Computed values

Ac1 Ag1 K1 Sc1 Se4 in No. 10
functional: r²SCAN
remark: doubtful: the cell and its end members may not have kept one structure
mixing energy relative to K₂AcScSe₄ and Ag₂AcScSe₄ in the P2/m structure: -0.681 meV/atom

intermetallic Zr₂Mo₃Al in No. 166
functional: RPA@r2SCAN
formation energy from the elements: -0.22 eV atom⁻¹